Calculated properties

With HSE, we obtain for Pb4MgSe5 (C2/m) a calculated lowest direct bandgap of 1.28 eV.
Calculations on Cs3InSb2 (C2/m) (temperature: 300) with r2SCAN+rVV10 yield a c-axis phonon thermal conductivity κph at T = 300 K (Boltzmann transport equation, r²SCAN meta-GGA) of 0.28 W/(m·K).
With r²SCAN, we obtain for Sc₇Al (P6̄m2) a magnetization M of 0.4 Bohr magnetons per atom.
With r²SCAN, we obtain for Ba3In2Te4 (P-3m1) a mass density of 5.29 g cm⁻³, a formation energy ΔEcp relative to the most competing phases of 37 meV/atom and an energy of cohesion of 3.70 eV atom⁻¹.